First-principles data

DFT-r2SCAN predicts that orthorhombic Er9Fe10Ge10 [Immm] has a mean Bader charge (Er) of 1.48 e, a mean Bader charge (Fe) of -0.07 e and a mean Bader charge (Ge) of -1.27 e.

DFT-r2SCAN gives tetragonal La8CuGe5 [I-4] a mean Bader charge (La) of 1.34 e, a mean Bader charge (Cu) of -1.40 e and a mean Bader charge (Ge) of -1.86 e.

r²SCAN+U predicts that rhombohedral calcium manganate [R-3] has a mean Bader charge (Ca) of 1.58 e, a mean Bader charge (Mn) of 2.00 e and a mean Bader charge (O) of -1.19 e.

DFT-r2SCAN gives MgIr4Zn8 [I4/mmm] a mean Bader charge (Mg) of 1.64 e, a mean Bader charge (Ir) of -1.07 e and a mean Bader charge (Zn) of 0.33 e.

DFT-r2SCAN gives monoclinic AgIn4Bi [C2/m] a mean Bader charge (Ag) of -0.38 e, a mean Bader charge (In) of 0.18 e and a mean Bader charge (Bi) of -0.34 e.

DFT-r2SCAN gives tetragonal hafnium orthosilicate [I4_1/amd] a mean Bader charge (Hf) of 2.81 e, a mean Bader charge (Si) of 3.32 e and a mean Bader charge (O) of -1.53 e.

r²SCAN+rVV10 predicts that NaCrGeS3 [P21/m] has a mean Bader charge (Na) of 0.86 e, a mean Bader charge (Cr) of 1.41 e, a mean Bader charge (Ge) of 0.83 e and a mean Bader charge (S) of -1.03 e.

r²SCAN+rVV10 gives monoclinic K2NbBr4F2 [C2/m] a mean Bader charge (K) of 0.87 e, a mean Bader charge (Nb) of 2.27 e, a mean Bader charge (Br) of -0.65 e and a mean Bader charge (F) of -0.71 e.

DFT-r2SCAN predicts that V2Pd9Sb [P4/mmm] has a mean Bader charge (V) of 1.27 e, a mean Bader charge (Pd) of -0.35 e and a mean Bader charge (Sb) of 0.63 e.

DFT-r2SCAN predicts that orthorhombic Sc2Ir3Ga5 [Cmc2_1] has a mean Bader charge (Sc) of 1.63 e, a mean Bader charge (Ir) of -1.67 e and a mean Bader charge (Ga) of 0.35 e.

r²SCAN+rVV10 gives hexagonal TiNb4Te8 [P6_3/mmc] a mean Bader charge (Ti) of 1.38 e, a mean Bader charge (Nb) of 1.12 e and a mean Bader charge (Te) of -0.73 e.

DFT-r2SCAN gives trigonal Ba3La2MoO9 [P-3m1] a mean Bader charge (Ba) of 1.60 e, a mean Bader charge (La) of 2.06 e, a mean Bader charge (Mo) of 2.91 e and a mean Bader charge (O) of -1.32 e.

r²SCAN+rVV10 gives orthorhombic TiSbS3 [Pnma] a mean Bader charge (Ti) of 1.70 e, a mean Bader charge (Sb) of 1.27 e and a mean Bader charge (S) of -0.99 e.

DFT-r2SCAN predicts that Ca3CuGa3Si2 [P-62m] has a mean Bader charge (Ca) of 1.33 e, a mean Bader charge (Cu) of -0.64 e, a mean Bader charge (Ga) of -0.25 e and a mean Bader charge (Si) of -1.30 e.

r²SCAN+rVV10 predicts that orthorhombic Pb3TcO6 [Cmc2_1] has a mean Bader charge (Pb) of 1.38 e, a mean Bader charge (Tc) of 2.32 e and a mean Bader charge (O) of -1.08 e.

DFT-r2SCAN gives orthorhombic Ti6MoRh5 [Cmmm] a mean Bader charge (Ti) of 1.40 e, a mean Bader charge (Mo) of -0.89 e and a mean Bader charge (Rh) of -1.51 e.

r²SCAN+rVV10 gives Ge2(BF4)F3 [Pnma] a mean Bader charge (Ge) of 1.59 e, a mean Bader charge (B) of 2.52 e and a mean Bader charge (F) of -0.81 e.

DFT-r2SCAN predicts that tetragonal Nb3W4Cr [P4/mmm] has a mean Bader charge (Nb) of 0.69 e, a mean Bader charge (W) of -0.58 e and a mean Bader charge (Cr) of 0.27 e.

DFT-r2SCAN gives monoclinic Sr2InGa2 [C2/m] a mean Bader charge (Sr) of 1.31 e, a mean Bader charge (In) of -0.58 e and a mean Bader charge (Ga) of -1.02 e.

r²SCAN+rVV10 predicts that monoclinic C4H16In2N2S7Sb2 [C2/c] has a mean Bader charge (N) of -1.10 e, a mean Bader charge (H) of 0.17 e, a mean Bader charge (In) of 1.32 e, a mean Bader charge (Sb) of 1.20 e, a mean Bader charge (C) of 0.24 e and a mean Bader charge (S) of -0.94 e.

r²SCAN+rVV10 predicts that tetragonal CaZnBi2 [P4/nmm] has a mean Bader charge (Ca) of 1.39 e, a mean Bader charge (Zn) of 0.13 e and a mean Bader charge (Bi) of -0.76 e.

r²SCAN+U predicts that triclinic Bi17W3O34 [P1] has a mean Bader charge (Bi) of 1.91 e, a mean Bader charge (W) of 3.13 e and a mean Bader charge (O) of -1.23 e.

DFT-r2SCAN gives orthorhombic Mg3PdGa [Pmmn] a mean Bader charge (Mg) of 1.50 e, a mean Bader charge (Pd) of -2.60 e and a mean Bader charge (Ga) of -1.88 e.

DFT-r2SCAN predicts that monoclinic SrSiN2 [C2/c] has a mean Bader charge (Sr) of 1.50 e, a mean Bader charge (Si) of 3.12 e and a mean Bader charge (N) of -2.31 e.

DFT-r2SCAN predicts that Y3RhSi3 [Pnma] has a mean Bader charge (Y) of 1.57 e, a mean Bader charge (Rh) of -1.28 e and a mean Bader charge (Si) of -1.14 e.

DFT-r2SCAN predicts that ThGeN [P21/m] has a mean Bader charge (Th) of 2.32 e, a mean Bader charge (Ge) of -0.61 e and a mean Bader charge (N) of -1.71 e.

r²SCAN+U gives orthorhombic Ba4Y2Fe2O11 [Pmc2_1] a mean Bader charge (Ba) of 1.57 e, a mean Bader charge (Y) of 2.19 e, a mean Bader charge (Fe) of 1.85 e and a mean Bader charge (O) of -1.30 e.

DFT-r2SCAN predicts that tetragonal ZrTiAu4 [P4/mmm] has a mean Bader charge (Zr) of 1.78 e, a mean Bader charge (Ti) of 1.55 e and a mean Bader charge (Au) of -0.83 e.

DFT-r2SCAN predicts that cubic Y3Ni6Ga2 [Im-3m] has a mean Bader charge (Y) of 1.46 e, a mean Bader charge (Ni) of -0.59 e and a mean Bader charge (Ga) of -0.36 e.

r²SCAN+rVV10 predicts that tetragonal Ag2HgSnS4 [I-42m] has a mean Bader charge (Ag) of 0.43 e, a mean Bader charge (Hg) of 0.60 e, a mean Bader charge (Sn) of 1.58 e and a mean Bader charge (S) of -0.76 e.

r²SCAN+rVV10 gives rhombohedral Ra4CaS5 [R-3m] a mean Bader charge (Ra) of 1.48 e, a mean Bader charge (Ca) of 1.55 e and a mean Bader charge (S) of -1.50 e.

DFT-r2SCAN gives tetragonal EuMn4Al8 [I4/mmm] a mean Bader charge (Eu) of 1.17 e, a mean Bader charge (Mn) of -0.80 e and a mean Bader charge (Al) of 0.25 e.